First-principles data

formula & symmetry & theory & remark & largest imaginary phonon frequency [cm-1] & maximum phonon wavenumber [cm-1] \\
\hline
ZnHfF$_{6}$ & Fm$\bar{3}$m & DFT (r2SCAN) & has imaginary modes & -33 & 675 \\